When a Mo atom (bonded to 2 O and 2 Cl, and to Pd of the surface) of intact adsorbed MoO2Cl2 on adsorbate-free Pd (111) facet (coverage 0.95 per nm²) is calculated with RPBE ΔSCF on r²SCAN+rVV10 geometries (remark: not checked against measurements; at best metastable, as a reacted form is lower; less sure for a transition metal in a compound), the vacuum-referenced Mo 3d5/2 binding-energy shift (work function of the adsorbate-free surface added) vs. gas-phase MoO2Cl2 (Mo bonded to 2 O and 2 Cl) is -4.39 eV. When a Mo atom (in ClMoO2; bonded to 2 O and Cl, and to Ni of the surface) of the adsorbed product of the step MoO2Cl2 → MoO2Cl* + Cl* on adsorbate-free Ni (111) facet (coverage 1.20 per nm²) is calculated with RPBE ΔSCF on r²SCAN+rVV10 geometries (remark: not checked against measurements; the product may have lower forms; less sure for a transition metal in a compound), the vacuum-referenced Mo 3d5/2 binding-energy shift (work function of the adsorbate-free surface added) vs. gas-phase MoO2Cl2 (Mo bonded to 2 O and 2 Cl) is -4.89 eV. We ran HSE06 ΔSCF on r²SCAN+rVV10 geometries on a Mo atom (in ClMoO2; bonded to 2 O and Cl, and to O of the surface) of reacted MoO2Cl2 (split into ClMoO2 (on O and Ti) and Cl (on Ti)) on bare (110) surface of rutile TiO2 (coverage 0.87 per nm²) (remark: not checked against measurements; other products may be lower; less sure, as electrons probably drifted into a level that the hole pulls down; less sure for a transition metal in a compound) and found that its Mo 3d5/2 XPS chemical shift vs. Mo bonded to 2 O and 2 Cl in MoO2Cl2 vapor is -0.98 eV.